crystal; system; theory; remark; result
solid Ti(C13H21)(C7H7) (C13H21 has SMILES CC(C)(C)c1cc[c-](C(C)(C)C)c1, C7H7 has SMILES C1=CC=C[CH-]C=C1); molecular crystal, space group P21/c, 4 formula units per primitive cell, hypothetical packing copied from the Zr analogue; PBE0-D4//rev-vdW-DF2; the same calculation in rev-vdW-DF2 missed its lab check on differences between like compounds; "static sublimation energy without vibrational contributions 99.7 kJ mol⁻¹; ΔH_subl at 298 K (est., static energy less 2RT) 94.7 kJ mol⁻¹; van der Waals (D4) contribution to the static-lattice sublimation energy 115.5 kJ mol⁻¹"
sublimation Mg4(OiPr)4(Me)4(s) → Mg4(OiPr)4(Me)4(g); molecular crystal in the P2/c structure, primitive cell of 2 formula units; PBE0-D4//rev-vdW-DF2; the same calculation in rev-vdW-DF2 missed its lab check on differences between like compounds; "static sublimation energy without vibrational contributions 120.6 kJ mol⁻¹; molar sublimation enthalpy Δ_subH_m(298 K) 118.1 kJ mol⁻¹; van der Waals (D4) contribution to the static-lattice sublimation energy 127.3 kJ mol⁻¹"
solid Fe(C6H4NS)(C5H5); molecular crystal, space group Pnma, 4 formula units per primitive cell; PBE0-D4//rev-vdW-DF2; the same calculation in rev-vdW-DF2 missed its lab check on differences between like compounds; "static sublimation energy without vibrational contributions 101.3 kJ mol⁻¹; molar sublimation enthalpy Δ_subH_m(298 K) 95.8 kJ mol⁻¹; van der Waals (D4) contribution to the static-lattice sublimation energy 93.9 kJ mol⁻¹"
solid Fe(C16H21N) (C16H21N has SMILES CCCCN(Cc1ccc[cH-]1)C[c-]1cccc1); molecular crystal in the P21/c structure, primitive cell of 4 formula units; PBE0-D4//rev-vdW-DF2; the same calculation in rev-vdW-DF2 missed its lab check on differences between like compounds; "static sublimation energy without vibrational contributions 99.1 kJ mol⁻¹; ΔH_subl at 298 K (est., static energy less 2RT) 94.1 kJ mol⁻¹; van der Waals (D4) contribution to the static-lattice sublimation energy 105.6 kJ mol⁻¹"